formula	space group	case	functional	result
TiW2Au(110) surface	P4/nmm	slab: large	RPBE	RPBE adsorption energy of H -0.81 eV
MgBeSi2N4	I-4	-	HSE06	computed E_gap 4.6 eV
Ti6TaZn3Ga18	R-3	-	r²SCAN	net magnetization 0.0 μ_B/atom
Sc5GaS4(001) surface	I4/m	-	r²SCAN	r2SCAN-calculated energy of nondissociative adsorption of NH3 -0.95 eV
TlFe(BO3)2	R-3	-	r²SCAN+U	largest site-resolved magnetic moment 4.07 μB; saturation magnetisation μ_0M_s 0.00 T; energy advantage of parallel spin alignment over the best alternative arrangement -13 meV per magnetic atom
Zr2AsO2	P-3m1	-	r²SCAN	formation enthalpy -2.6 eV per atom
Ag15Au2Ir15S32	C2/m	-	r²SCANh	net magnetization 0.0 μ_B/atom
CaBi2Se4	Imma	-	r²SCAN	V/N 30 Å3/atom
Cu7S	P4/nmm	-	r²SCAN+rVV10	ρ 7.80 g cm⁻³; energy relative to competing phases 50 meV/atom; E_coh per atom 4.02 eV per atom; DOS at EF 0.47 per eV per atom
TaMnSi	Pnma	(210) surface	r²SCAN	electron work function 4.6 eV
CsSi3P3(100) surface	C2/m	-	r²SCAN+rVV10	ionisation energy 3.4 eV
KNi2TiO3(AsO4)	R-3	(0001) face	r²SCAN+U	γ_surf 0.2 J m⁻²
Ta28O33	P4/mmm	-	r²SCAN	V/N 14 Å3/atom
AgPb2Nb3O10	P3m1	-	r²SCAN	electron self-trapping energy 0.13 eV; depth of the electron polaron state below the conduction band minimum 0.55 eV
PbScIn9Hf(BO3)12(10-10) surface	P3	-	r²SCAN	γ_surf 1.2 J m⁻²
CeNi5	P6/mmm	-	r²SCAN	root-mean-square band velocity at EF 2.71 10⁵ m/s; plasma energy along the a direction 3.10 eV; unscreened plasma frequency along b 3.10 eV; Drude plasma frequency for E ∥ c 3.99 eV